Within DFT-r2SCAN, Ru at the Σ11 (332)[1-10] symmetric tilt grain boundary in bcc Mo (substituting on the most open Mo site, one solute atom per 0.93 nm²) (remark: this method missed its lab check) is found to have a segregation energy from a substitutional site in bulk Mo (negative if bound) of -0.44 eV.